{"compound": "gas-phase ligand exchange Cu(acac)2 + SiH2Cl2 → CuH(acac) + SiHCl2OC(CH3)(CHC(CH3)(O))", "system": "acac: acetylacetonate", "method": "PBE0-D3(BJ)//ωB97X-D3(BJ)", "remark": "not checked against measurements; the saddle lies below the separated products", "enthalpic barrier at 298 K from infinitely separated reactants along the doublet reaction path [kJ/mol]": 43.5}
{"compound": "gas-phase reaction Zn(C2H5)Cl → ZnHCl + C2H4", "method": "ωB97M(2)//PBE0-D3(BJ)", "remark": "the same calculation in ωB97M-V missed its lab check on main-group barriers", "enthalpy barrier at 298 K for one step [kJ/mol]": 219.6}
{"compound": "gas-phase silylation SiH2Cl2 + SiH2Cl2 → SiHCl2SiHCl2 + H2", "method": "PBE0-D3(BJ)//ωB97X-D3(BJ)", "remark": "not checked against measurements", "enthalpy of activation at 298 K (singlet pathway, from separated reactants) [kJ/mol]": 246.4}
{"compound": "gas-phase reaction MoOF4 + NH3 → MoOF3(NH2) + HF", "method": "ωB97M-V//PBE0-D3(BJ)", "remark": "not checked against measurements; the barrier from the reactants' complex may be much higher", "single-step enthalpy of the transition state relative to separated reactants at 298 K [kJ/mol]": 77.3, "ΔG^‡ at 298 K, 1 bar for one step, referenced to isolated reactants [kJ/mol]": 121, "ΔG^‡ at 500 K, 1 bar for one step, referenced to isolated reactants [kJ/mol]": 152, "ΔG^‡ at 700 K, 1 bar for one step, referenced to isolated reactants [kJ/mol]": 182}
{"compound": "gas-phase reaction Si(nPr)(OMe)3 + H2O → Si(OH)(OMe)3 + C3H8", "method": "CCSD(T)//PBE0-D3(BJ)", "remark": "not checked against measurements; the barrier from the reactants' complex may be much higher", "single-step enthalpy of the transition state relative to separated reactants at 298 K [kJ/mol]": 170.3}
{"compound": "the gas-phase reaction AsBr3 + NH3 → AsBr2(NH2) + HBr", "method": "ωB97M(2)//PBE0-D3(BJ)", "remark": "not checked against measurements; the saddle lies below the separated products; the barrier from the reactants' complex may be much higher", "single-step enthalpy of the transition state relative to separated reactants at 298 K [kJ/mol]": 38.1}
{"compound": "gas-phase reaction NbMe5 + H2O → NbMe4(OH) + CH4", "method": "ωB97M(2)//PBE0-D3(BJ)", "remark": "not checked against measurements; the barrier from the reactants' complex may be much higher", "single-step enthalpy of the transition state relative to separated reactants at 298 K [kJ/mol]": 13.6}
{"compound": "gas-phase reaction RuO4 + Si(OH)(OSiH3)3 → RuO3(OSi(OSiH3)3)(OH)", "system": "second reactant: a molecular model of a lone silanol; surface modeled: silica", "method": "PBE0-D3(BJ)//ωB97X-D3(BJ)", "remark": "not checked against measurements", "enthalpy of activation at 298 K (singlet pathway, from separated reactants) [kJ/mol]": 107.8}